Within CCSD(T)//ωB97X-D3(BJ), the gas-phase bond fission of TaH2Cl yielding TaH2 + Cl (remark: not checked against measurements; a ground state's spin is unsure) is found to have a bond dissociation energy D_0 of 5.25 eV.

Si(nPr)Cl3 adsorbed on Mo(110), with half a layer of O in threefold hollows (2×1) (coverage 0.89 per nm², intact) was studied in vdW-DF2 (remark: not checked against measurements; at best metastable, as a reacted form is lower in r2SCAN+rVV10), where its adsorption energy E_ads (negative = exothermic) equals -0.66 eV.

Ga on Sc's site in Al3Sc (space group Pm-3m) (rich limits set by the pure elements or spontaneous vacancies, ignoring other compounds) was studied in r²SCAN (remark: not checked against measurements), where its solution energy of Ga under Al-rich conditions, relative to bulk Ga equals 1.00 eV and its solution energy of Ga under Sc-rich conditions, relative to bulk Ga equals 2.97 eV.

The reaction BuPO3H2 → O2P(OH)Bu* + H* (by O-H scission; BuPO3H2 = butylphosphonic acid) on amorphous WO3 slab with a surface OH density of 4.1 per nm², modeling the native oxide on tungsten (10 Pa gas pressure, 1.46 nm² cell) was studied in transition-state theory on r2SCAN+rVV10 (remark: this method missed its lab check on sticking probabilities; a lower path may exist; one patch of a glass that a learned potential made; with estimated vibrations), where its base-10 logarithm of the Arrhenius A factor for reaction from the adsorbed precursor state in s⁻¹ at 250 °C equals 12.0 and its log10 of the rate constant from the adsorbed state in s⁻¹ at 250 °C equals 8.0.